{"formula": "IrRh2Al8", "sg": "P1", "case": "neutral rhodium-on-aluminum antisite defect (Rh_Al) (site 2 of 8), simulation box of 33 atoms", "xc": "AM05", "electronic density of states near the Fermi level (within about 0.4 eV) [states/eV per atom]": 0.322}
{"formula": "Au2Bi3", "sg": "P63/mmc", "xc": "GAM", "electronic density of states near the Fermi level (within about 0.4 eV) [states/eV per atom]": 0.393}
{"formula": "Sr2Pt4Ga3Bi", "sg": "C222", "case": "neutral missing gallium atom (v_Ga) (4-fold site), simulation box of 30 atoms", "xc": "r²SCAN", "electronic density of states near the Fermi level (within about 0.4 eV) [states/eV per atom]": 0.454}
{"formula": "UPd5Al2", "sg": "I4/mmm", "case": "tin dopant on an aluminum site (Sn_Al), 25% Sn doping", "xc": "GGA-PBEsol", "electronic density of states near the Fermi level (within about 0.4 eV) [states/eV per atom]": 1.012, "DOS spin polarization near EF [%]": 74.10, "total spin magnetic moment of the cell [μB]": 4.316, "highest spin magnetic moment among all atomic sites [μB]": 1.948}
{"formula": "Co8PdS8", "sg": "I4/mmm", "case": "nickel dopant on a cobalt site (Ni_Co), on 1 of 16 sublattice sites", "xc": "r²SCAN", "electronic density of states near the Fermi level (within about 0.4 eV) [states/eV per atom]": 0.506}
{"formula": "W2Ir5Pt", "sg": "Amm2", "case": "neutral Pt vacancy, 32-atom cell", "xc": "LDA", "electronic density of states near the Fermi level (within about 0.4 eV) [states/eV per atom]": 0.632}
{"formula": "Hf3ZrTaS10", "sg": "P3m1", "xc": "rVV10", "electronic density of states near the Fermi level (within about 0.4 eV) [states/eV per atom]": 0.229}
{"formula": "BaIrGe", "sg": "P4/nmm", "case": "arsenic dopant on a germanium site (As_Ge), on 1 of 16 sublattice sites", "xc": "HSE", "electronic density of states near the Fermi level (within about 0.4 eV) [states/eV per atom]": 0.459}
{"formula": "BaNb5O8", "sg": "P4/m", "case": "neutral Nb interstitial, 28-atom cell", "xc": "GGA-PBEsol", "electronic density of states near the Fermi level (within about 0.4 eV) [states/eV per atom]": 0.310}
{"formula": "PtCu3Zn4", "sg": "Pmma", "case": "aluminum dopant on a zinc site (Al_Zn) (site 2 of 2), on 1 of 16 sublattice sites", "xc": "r²SCAN", "electronic density of states near the Fermi level (within about 0.4 eV) [states/eV per atom]": 0.280}
{"formula": "dinickel silicide", "sg": "P-62m", "case": "aluminum dopant on a silicon site (Al_Si) (11-fold site), on 1 of 9 sublattice sites", "xc": "r²SCAN", "electronic density of states near the Fermi level (within about 0.4 eV) [states/eV per atom]": 0.451}
{"formula": "Y4Zn3In", "sg": "R-3m", "xc": "GGA-PBEsol", "electronic density of states near the Fermi level (within about 0.4 eV) [states/eV per atom]": 0.820}
{"formula": "Co4N", "sg": "Pm-3m", "case": "P substituting for N, 1 in 8", "xc": "r²SCAN", "electronic density of states near the Fermi level (within about 0.4 eV) [states/eV per atom]": 0.852, "DOS spin polarization near EF [%]": -69.10, "total spin magnetic moment of the cell [μB]": 50.26, "highest spin magnetic moment among all atomic sites [μB]": 2.151}
{"formula": "Ti2Rh", "sg": "I4/mmm", "case": "zinc dopant on a rhodium site (Zn_Rh), on 1 of 9 sublattice sites", "xc": "r²SCAN", "electronic density of states near the Fermi level (within about 0.4 eV) [states/eV per atom]": 0.590}
{"formula": "Y3Zn4Al7", "sg": "C2/m", "case": "Hg substituting for Zn (9-fold site), 1 in 12", "xc": "LDA", "electronic density of states near the Fermi level (within about 0.4 eV) [states/eV per atom]": 0.368}
{"formula": "Mg4Rh2Ag3", "sg": "P-3m1", "case": "neutral magnesium-on-rhodium antisite defect (Mg_Rh), simulation box of 36 atoms", "xc": "GGA-PBEsol", "electronic density of states near the Fermi level (within about 0.4 eV) [states/eV per atom]": 0.337}
{"formula": "Ca2ScRh7P3", "sg": "I-4m2", "xc": "MS-B86bl", "electronic density of states near the Fermi level (within about 0.4 eV) [states/eV per atom]": 0.592}
{"formula": "ordered MoVS1.5Te2.5", "sg": "P3m1", "case": "neutral missing molybdenum atom (Va_Mo) (site 1 of 2), simulation box of 36 atoms", "xc": "rVV10", "electronic density of states near the Fermi level (within about 0.4 eV) [states/eV per atom]": 0.564, "DOS spin polarization near EF [%]": -9.52, "total spin magnetic moment of the cell [μB]": 4.988, "highest spin magnetic moment among all atomic sites [μB]": 0.913}
{"formula": "CrAg8", "sg": "I4/mmm", "case": "neutral Ag vacancy (next to 11 Ag and 1 Cr), 27-atom cell", "xc": "LDA", "electronic density of states near the Fermi level (within about 0.4 eV) [states/eV per atom]": 0.327, "total spin magnetic moment of the cell [μB]": 13.38, "highest spin magnetic moment among all atomic sites [μB]": 4.181}
{"formula": "4H(a)-tantalum(IV) selenide", "xc": "r²SCAN+rVV10", "electronic density of states near the Fermi level (within about 0.4 eV) [states/eV per atom]": 0.625}
{"formula": "Sn4Si4CGe7", "sg": "Pm", "xc": "rMS-RPBEl", "electronic density of states near the Fermi level (within about 0.4 eV) [states/eV per atom]": 0.071}
{"formula": "CaRuO3", "sg": "Pnma", "xc": "HSE", "electronic density of states near the Fermi level (within about 0.4 eV) [states/eV per atom]": 0.121, "DOS spin polarization near EF [%]": -98.47, "highest spin magnetic moment among all atomic sites [μB]": 1.319}
{"formula": "Ag2MnGeTe4", "sg": "I-42m", "case": "neutral Te-on-Mn antisite, 32-atom cell", "xc": "r²SCAN", "electronic density of states near the Fermi level (within about 0.4 eV) [states/eV per atom]": 0.222, "DOS spin polarization near EF [%]": -25.54, "total spin magnetic moment of the cell [μB]": 14.37, "highest spin magnetic moment among all atomic sites [μB]": 4.477}
{"formula": "Zr2Ag", "sg": "I4/mmm", "case": "In substituting for Ag, 11.1% In", "xc": "r²SCAN", "electronic density of states near the Fermi level (within about 0.4 eV) [states/eV per atom]": 0.720}
{"formula": "Cu13Zn3", "sg": "P-6m2", "case": "lithium dopant on a zinc site (Li_Zn) (site 1 of 2), on 1 of 9 sublattice sites", "xc": "HSEsol", "electronic density of states near the Fermi level (within about 0.4 eV) [states/eV per atom]": 0.218}
{"formula": "IrSn", "sg": "P-3m1", "case": "germanium dopant on an iridium site (Ge_Ir), on 1 of 18 sublattice sites", "xc": "optB88-vdW", "electronic density of states near the Fermi level (within about 0.4 eV) [states/eV per atom]": 0.462}
{"formula": "IrRh3", "sg": "Pm-3m", "case": "gold dopant on a rhodium site (Au_Rh), on 1 of 24 sublattice sites", "xc": "r²SCAN", "electronic density of states near the Fermi level (within about 0.4 eV) [states/eV per atom]": 1.221}
{"formula": "cubic perovskite SrFeO3", "sg": "Pm-3m", "case": "Sn substituting for Fe, 1 in 7", "xc": "r²SCAN", "electronic density of states near the Fermi level (within about 0.4 eV) [states/eV per atom]": 0.122, "DOS spin polarization near EF [%]": 17.65, "total spin magnetic moment of the cell [μB]": 24, "highest spin magnetic moment among all atomic sites [μB]": 3.305}
{"formula": "Zr6MnIn2", "sg": "P-62m", "case": "neutral missing indium atom (v_In), simulation box of 27 atoms", "xc": "r²SCAN", "electronic density of states near the Fermi level (within about 0.4 eV) [states/eV per atom]": 1.110}
{"formula": "Sc3HfPd4", "sg": "R-3m", "case": "zirconium dopant on a hafnium site (Zr_Hf), on 1 of 4 sublattice sites", "xc": "rev-vdW-DF2", "electronic density of states near the Fermi level (within about 0.4 eV) [states/eV per atom]": 0.801}
{"formula": "triiron tetraoxide", "sg": "I41/amd", "case": "arsenic dopant on an oxygen site (As_O), on 1 of 16 sublattice sites", "xc": "HSE", "remark": "doubtful: the run may have ended in a false, metastable or unconverged electronic or spin state", "electronic density of states near the Fermi level (within about 0.4 eV) [states/eV per atom]": 0.120, "DOS spin polarization near EF [%]": -35.41, "total spin magnetic moment of the cell [μB]": 51.99}
{"formula": "InGa2N2As", "sg": "P3m1", "case": "neutral missing arsenic atom (v_As), simulation box of 24 atoms", "xc": "r²SCAN", "electronic density of states near the Fermi level (within about 0.4 eV) [states/eV per atom]": 0.180}